Simulation summary

monoclinic barium dititanate (BaTi2O5) (C2, #5) was studied in DFT-r2SCAN, where its electron density of states mass equals 1.4 m_e, its effective density of conduction states at 300 K equals 4e+19 per cm³, its distance to the next conduction band equals 0.13 eV, its hole mass equals 3.9 m_e, its hole density of states mass equals 5.5 m_e and its effective density of valence states at 300 K equals 3.2e+20 per cm³. Within DFT-r2SCAN, monoclinic BaLa2RuO7 (P21/c, #14) is found to have an electron density of states mass of 9.8 m_e, an effective density of conduction states at 300 K of 7.7e+20 per cm³, a distance to the next conduction band of its spin of 0.01 eV, a hole mass of 13 m_e, a hole density of states mass of 9.8 m_e and an effective density of valence states at 300 K of 7.7e+20 per cm³. monoclinic RbCoAlCl6 (C2, #5) was studied in r²SCAN+U+rVV10, where its electron density of states mass equals 17 m_e, its effective density of conduction states at 300 K equals 1.8e+21 per cm³, its distance to the next conduction band of its spin equals 0.74 eV, its hole mass equals 7.7 m_e, its hole density of states mass equals 7.5 m_e and its effective density of valence states at 300 K equals 5.1e+20 per cm³. trigonal LiSnVCl6 (P-31c, #163) was studied in r²SCAN+U, where its electron density of states mass equals 10 m_e, its effective density of conduction states at 300 K equals 8.1e+20 per cm³, its distance to the next conduction band of its spin equals 1.08 eV, its hole mass equals 1.0 m_e, its hole density of states mass equals 1.4 m_e and its effective density of valence states at 300 K equals 4.1e+19 per cm³.